formula, case, theory, remark, "E_removal (easiest site found, any ligands from the surface) [eV]"
Si(110):H (one H per top Si atom) after 0.8 nm⁻² of the H is displaced by Br, "removal of one surface atom as SiBr(g), 1.25 nm² supercell", HSE06//r2SCAN+rVV10, not checked against measurements; an upper bound, 5.46